DFT results

CdAlSbSe (R3m); GGA-PBEsol (remark: without LO-TO splitting); ω_max(Γ) 336 cm-1
HfZn3 (Pm-3m, #221); PET-OMat-S (machine-learned potential) (remark: without LO-TO splitting); ω_max(Γ) 183 cm-1
MnTa2V3 (R-3m, #166); HSE06 (remark: without LO-TO splitting); ω_max(Γ) 429 cm-1
BaSr3Zn4In4 (Pm); PET-OMat-S (machine-learned potential) (remark: without LO-TO splitting); ω_max(Γ) 142 cm-1
Cl4Cs2O2Ru (I4/mmm, #139); r²SCAN+D3(BJ) (remark: without LO-TO splitting); ω_max(Γ) 906 cm-1
Si6TaZr2 (C222, #21); PET-OMat-S (machine-learned potential) (remark: without LO-TO splitting); ω_max(Γ) 367 cm-1
Bi4O4Te3 (Amm2, #38); SevenNet-l3i5 (machine-learned potential) (remark: without LO-TO splitting); ω_max(Γ) 319 cm-1
vacancy-ordered double perovskite Br6Cs2Sn; PBEsol+D3(BJ)-ATM (remark: without LO-TO splitting); ω_max(Γ) 211 cm-1; vs observed: highest zone-centre phonon 222 cm⁻¹ (298 K, nu3 (t1u) mode)